{"compound": "HfO₂(001) (monoclinic, fluorinated, bridging F: 7.6 nm⁻²)", "system": "surface Hf atom (bonded to 4 O and 2 F, and to N of the adsorbate; 0.9 Å below the adsorbate-free surface's top heavy atom) beside reacted trisilylamine (split into H6NSi2 (on Hf) and SiH3 (on O)), adsorbate coverage of 0.95 per nm²", "method": "r²SCAN+rVV10", "remark": "one of several forms of this termination; the surface is metastable, as it has a lower form; other products may be lower", "shortest bond length Hf-O [Å]": 2.04, "longest bond length Hf-O [Å]": 2.35, "shortest bond length Hf-F [Å]": 2.08, "longest bond length Hf-F [Å]": 2.12, "bond length Hf-N (to the adsorbate) [Å]": 2.10}